First-principles data

At the DFT (LDA) level, an O-on-N substitution (ON) (site 2 of 2) in Hf2TiN3 (space group C2/m, monoclinic) (1 in 15) shows a density of states within about 0.4 eV of the Fermi energy of 0.383 states/eV per atom.
At the DFT-PBEsol level, the Ni2CuAl (110) surface (space group Pmm2, orthorhombic) (4.2 Å film) shows a vacuum work function of 4.89 eV.
According to r2SCAN+D3(BJ), Hf3SnSe2S6 (space group C2/m, monoclinic) has a cell volume per atom of 23.5 Å^3/atom.
At the AM05 level, the NbMo2 (10-10) surface (space group P-3m1, trigonal) (5.3 Å film) (remark: doubtful: the cells may differ in a second way, such as a distortion that only some of them made, so their differences needn't come from the stated change) shows a surface energy per unit area of 2.86 J/m².
At the PBE+D3(BJ) level, a Te-on-Bi substitution (TeBi) (site 3 of 4) in Bi4I3Br (space group Cm, monoclinic) (1 in 12) shows a cell parameter a of 14.62 Å, a b-axis length of 4.374 Å, a cell parameter along the c axis of 10.34 Å, a doped-site bond distance d_avg, averaged over the 5 nearest neighbours of 3.132 Å and a volume change per atom of -0.183 %.
According to DFT-PBEsol, In6SbAs4P (space group Cm, monoclinic) has an average distance between In and its 4 nearest neighbours of 2.653 Å.
According to DFT-PBEsol, the B2 WMo (110) surface (13.3 Å film) has a surface energy per unit area of 3.34 J/m².
At the DFT-PBEsol level, a film, in (100) orientation, of Mg5ZnO6 (about 13 Å thick) shows a CBM depth below vacuum of 1.89 eV.
At the WC level, the antifluorite lithium sulfide (110) surface (space group Fm-3m, cubic) (6.1 Å film) shows an ionisation energy of 5.36 eV.
At the rigid-ion Morse (force field) level, MgZnO2 (space group Cmmm) shows a cell volume per atom of 12.4 Å^3/atom.
According to DFT-PBE, the NiCu3 (110) surface (space group Pmmm, orthorhombic) (4.1 Å film) has a vacuum work function of 4.93 eV.
According to DFT-PBEsol, the (110) surface of Co2PtCu (space group Pmmm) (8.4 Å film) has a vacuum work function of 5.25 eV.